{"formula": "Zn6Te5S", "sg": "Cm", "case": "+2% biaxial strain in the (001) plane, other dimensions held", "xc": "r2SCAN+D3(BJ)", "energy relative to the unstrained structure [meV/atom]": 7.137, "avg. in-plane stress (+ = tension) [GPa]": 2.046}
{"formula": "MgCaO2", "sg": "R-3m", "case": "-2.4% biaxial strain in the (0001) plane", "xc": "SevenNet-l3i5 (machine-learned potential)", "energy relative to the unstrained structure [meV/atom]": 11.13, "avg. in-plane stress (+ = tension) [GPa]": -6.525}
{"formula": "A15 V₃Si", "sg": "Pm3̄n", "case": "+1.6% uniaxial strain along [111]", "xc": "MACE-MPA-0 (machine-learned potential)", "energy relative to the unstrained structure [meV/atom]": 1.890, "uniaxial normal stress (compression negative) [GPa]": 2.959}
{"formula": "eta-AuSn4", "sg": "Ccce", "case": "+1.6% uniaxial strain along [100], other dimensions held", "xc": "DFT (r2SCAN)", "remark": "doubtful", "energy relative to the unstrained structure [meV/atom]": 2.149}
{"formula": "CuAgAl₂C₂O₂Cl₈", "sg": "P1", "case": "+0.75% uniaxial strain along [010]", "xc": "rVV10", "energy relative to the unstrained structure [meV/atom]": 0.114, "uniaxial normal stress (compression negative) [GPa]": 0.200}
{"formula": "Ga₃AlN₃As", "sg": "Pm", "case": "-1.2% biaxial strain in the (001) plane", "xc": "SevenNet-0 (machine-learned potential)", "remark": "doubtful: it relaxed to a cell whose proportions differ from the given one's by over 8%", "energy relative to the unstrained structure [meV/atom]": 1.171, "avg. in-plane stress (+ = tension) [GPa]": -0.830}
{"formula": "SrCaLa₄In₂N₂", "sg": "I4/mmm", "case": "+1.2% uniaxial strain along [110]", "xc": "DFT (PBEsol)", "energy relative to the unstrained structure [meV/atom]": 1.230, "uniaxial normal stress (compression negative) [GPa]": 1.295}
{"formula": "scheelite-type ScVO4", "sg": "I41/a", "case": "-0.75% biaxial strain in the (001) plane", "xc": "SG4", "energy relative to the unstrained structure [meV/atom]": 1.405, "avg. in-plane stress (+ = tension) [GPa]": -2.641}
{"formula": "wurtzite InAs", "sg": "P63mc", "case": "+2% uniaxial strain along [11-20]", "xc": "DFT (PBEsol)", "energy relative to the unstrained structure [meV/atom]": 2.168, "uniaxial normal stress (compression negative) [GPa]": 1.369}
{"formula": "ZnWO₄", "sg": "P2/c", "case": "+2.4% uniaxial strain along [001], other dimensions held", "xc": "SevenNet-0 (machine-learned potential)", "energy relative to the unstrained structure [meV/atom]": 4.984, "uniaxial normal stress (compression negative) [GPa]": 5.668}
{"formula": "B₃As₂Sb", "sg": "I4̄m2", "case": "-2% biaxial strain in the (001) plane", "xc": "OFR2", "energy relative to the unstrained structure [meV/atom]": 10.68, "avg. in-plane stress (+ = tension) [GPa]": -5.731}
{"formula": "B2NP", "sg": "P-4m2", "case": "-2% biaxial strain in the (001) plane", "xc": "GFN1-xTB (tight binding)", "energy relative to the unstrained structure [meV/atom]": 11.17, "avg. in-plane stress (+ = tension) [GPa]": -10.42}